1. atomic H adsorbed on Ni-terminated δ-Ni2Si(100) (axes b < a < c) precovered with 9.6 SiCl per nm², 1.05 nm² cell: r2SCAN+rVV10//rev-vdW-DF2 (remark: the same calculation in rev-vdW-DF2 missed its lab check on clean surfaces; an adsorbed state may be short-lived) formation energy (against H2(g)) 0.29 eV, change in adsorption energy from the clean surface (positive if weaker) 0.63 eV
2. cubic diamond (C), substitutional As, charge +1, atom: C with 3 C at 1.52 Å and 1 As at 1.77 Å, 1.8 Å from the defect: r2SCAN ΔSCF (remark: such values missed their lab check; one k-point can split like atoms by about 0.3 eV) final-state (screening) part of the C 1s shift (relative to the perfect crystal) -0.11 eV